First-principles data

zirconium (0001) surface with adsorbed O from an O₂ exposure of 1 × 10⁻⁶ Torr·s at 600 K by kinetic Monte Carlo on BEEF-vdW (VASP) -> oxygen coverage 0.15 ML
niobium (110) surface with adsorbed O from an O₂ exposure of 30 × 10⁻⁶ Torr·s at 400 K by kinetic Monte Carlo on PET-MAD (a learned potential) -> oxygen coverage 0.84 ML